According to r²SCAN on r²SCAN+rVV10 geometries, intact adsorbed GaF3 on adsorbate-free Cu (111) facet (surface coverage 1.14 nm⁻²) has a work function (WF) of the surface with the adsorbed species of 6.23 eV.